DFT results

1. AlMg2AgSe4 (I-42m, #121): DFT-LDA V/N 24.3 Å^3/atom
2. ZrTiSi2 (Pmc21): hybrid DFT (HSE06) V/N 16.1 Å^3/atom
3. SrAu2InSn (Imm2): DFT (r2SCAN) V/N 25.0 Å^3/atom
4. CaSr3S4 (Cmmm, #65): hybrid DFT (HSE06) V/N 26.5 Å^3/atom
5. Cu4PtCa (P-6m2, #187): TM V/N 15.1 Å^3/atom
6. CdZnRh10 (I4/mmm, #139): PET-OMat-S (machine-learned potential) V/N 14.5 Å^3/atom
7. AgBiSBr2 (Cmcm): DFT (r2SCAN) V/N 26.5 Å^3/atom
8. Al4Ba2Si3Ge (P-4m2, #115): hybrid DFT (HSE06) V/N 22.1 Å^3/atom